We ran PBEsol on a neutral vacant Rh site (site 1 of 3) in La2 Rh9 Sr1 in R-3m, rhombohedral (36-atom simulation cell, with respect to the elemental phases) and found that its E_f is 1.7 eV. We ran HSE06+D3(BJ) on a neutral vacant Br site in Ac1 Br2 I1 in Cmcm, orthorhombic (24-atom simulation cell, with respect to the elemental phases) (remark: doubtful: it includes the strain energy of another functional's geometry) and found that its E_f is 4.4 eV. When the (001) Hf1 N2 Ti1 surface in I4_1/amd, tetragonal (slab thickness = 6.5 Å) is calculated with HLE17 (remark: doubtful: the run may have ended in a false, metastable or unconverged electronic or spin state), the DOS near EF (about ±0.2 eV) is 0.488 states/eV per atom. When an O substitutional on N (site 2 of 8) in Al7 In1 N8 in Pm, monoclinic (1/16 substitution) is calculated with MACE-MPA-0 (machine-learned potential), the energy of substitution is -2.0 eV. We ran HSEsol on Ir4 Ni1 in C2/m, monoclinic and found that its DOS near EF (about ±0.4 eV) is 0.873 states/eV per atom. We ran PBEsol on I3 K2 Rb1 in P-3m1, trigonal (remark: without LO-TO splitting) and found that its highest-frequency Γ mode without LO–TO splitting is 127 cm-1. We ran PET-MAD-S 1.6 (machine-learned potential) on Ca2Au2MgZn3Ga2 in C2 and found that its bulk modulus B0 is 67 GPa. We ran PBEsol on a neutral S interstitial in Ga2SSe2 in I41md (50-atom cell, from the pure elements) and found that its E_f is 0.3 eV. When a neutral Cr vacancy (14-fold site) in Cr5Ir in P4/mmm (24-atom cell) is calculated with PBEsol (remark: doubtful), the net magnetic moment of the simulation cell (spin only) is 1.048 μB and the largest local magnetic moment (spin contribution) is 0.305 μB. We ran r2SCAN on neutral antisite Ir on the Bi sublattice in Ag1 Bi2 Ir1 O8 in P2/m, monoclinic (24-atom supercell) and found that its DOS near EF (about ±0.4 eV) is 0.510 states/eV per atom. When the (11-20) Ag1 Al1 Au4 Mg2 surface in R-3m, rhombohedral (slab thickness = 4.5 Å) is calculated with r2SCAN, the DOS near EF (about ±0.2 eV) is 0.388 states/eV per atom. We ran r2SCAN+SOC on the (11-20) surface of InAl3P2As2 in R3m (10.0 Å film) (remark: doubtful: it includes the strain energy of another functional's geometry) and found that its γ_surf is 0.8 J m⁻². We ran BEEF-vdW on the (11-20) Cu4 Ga2 Sc1 Zr1 surface in P-6m2, hexagonal (slab thickness = 8.3 Å) (remark: doubtful: it includes the strain energy of another functional's geometry) and found that its γ_surf is 1.6 J m⁻². We ran PET-OMat-S (machine-learned potential) on an Ir substitutional on Rh (site 1 of 2) in As2 Rh1 Si3 in P1, triclinic (1/6 substitution) and found that its energy of substitution is 0.0 eV. We ran r2SCAN on a neutral vacant Ge site in Ge1 N2 Sr1 in P2_1/c, monoclinic (32-atom supercell) and found that its net magnetic moment of the simulation cell (spin only) is 4 μB and its largest local magnetic moment (spin contribution) is 0.794 μB. When a neutral vacant Sc site in Al1 In1 N4 Sc1 Y1 in P2/m, monoclinic (32-atom supercell) is calculated with DD-RSH-CAM (remark: doubtful: a hybrid seldom loses a moment, so this one has probably kept a false state from its start), the calculated largest eigenvalue gap in the neighborhood of the Fermi level is 2.319 eV, the calculated electronic gap between occupied and empty levels is 0.000 eV, the net magnetic moment of the simulation cell (spin only) is 0.000 μB and the largest local magnetic moment (spin contribution) is 0.010 μB.